Simulation summary

[r2SCAN molecular dynamics] HF-modified a-HfO2 (2.5 HF per nm² added to the bare surface), recoil ejection of OH from the surface, individual trajectory after a 8.592 eV surface-normal kick toward the vacuum on OH as a whole, linked to the slab by 3 O–Hf bonds, its O located 1.76 Å below the uppermost atom, 1.19 nm² cell at 0 K (remark: a learned potential made the glass): kinetic energy of the OH along the normal (at 5.58 fs) = 7.40 eV, kinetic energy of the OH along the normal (at 11.76 fs) = 5.32 eV, kinetic energy of the OH along the normal (at 19.24 fs) = 3.46 eV, kinetic energy of the OH along the normal (at 27.98 fs) = 2.31 eV, kinetic energy of the OH along the normal (at 36.98 fs) = 1.74 eV, kinetic energy of the OH along the normal (at 48.85 fs) = 1.44 eV